* HfTi4Al2C3 (space group #166), neutral aluminum-site vacancy, 40-atom cell: SG4 average DOS within approximately ±0.4 eV of the Fermi level 0.426 states/eV per atom
* YAuBi2 (space group P4/mmm): vdW-DF-cx average DOS within approximately ±0.4 eV of the Fermi level 0.491 states/eV per atom
* Ba4SnP (space group #123), neutral tin-site vacancy, 24-atom cell, from the pure elements: r2SCAN+SOC (remark: doubtful: it includes the strain energy of another functional's geometry) formation enthalpy 2.9 eV
* ordered Cd0.4Zn0.6S (space group #5): HSE06 theoretical band gap 2.7 eV
* ordered PbS0.625Se0.375 (space group #10), neutral sulfur-site vacancy (site 3 of 4), 32-atom cell: rSCAN theoretical energy gap between occupied and unoccupied states 0.000 eV
* cubic perovskite SrFeO3 (space group Pm-3m), Hf substituting for Sr, 1 in 7: HSE06 cell spin magnetic moment 30 μ_B, largest local magnetic moment (spin contribution) 3.853 μ_B
* ScRu4Sn3 (space group #139): PET-OMat-S (machine-learned potential) frequency of the lowest Γ-point optical mode (negative values denote imaginary frequencies) 119.1 cm⁻¹
* TiNb4C4 (space group #87), neutral titanium-site vacancy, 36-atom cell: BEEF-vdW average DOS within approximately ±0.4 eV of the Fermi level 0.350 states/eV per atom
* Cu2HgGeS2Se2(110) slab (space group #42), 14.0 Å film: r2SCAN γ_surf 0.6 J/m2
* SrTiNiAs2(100) slab (space group #119), 7.9 Å film: r2SCAN γ_surf 1.1 J/m2
* MoFePtNi, thin (100)-oriented layer, about 7 Å thick, with Cr for the outermost Fe: optPBE-vdW average DOS within approximately ±0.2 eV of the Fermi level 1.072 states/eV per atom, spin polarization ratio near the Fermi energy -2.45 %, largest local magnetic moment (spin contribution) 3.066 μ_B
* Zr2Si (space group #140): BEEF-vdW average DOS within approximately ±0.4 eV of the Fermi level 0.624 states/eV per atom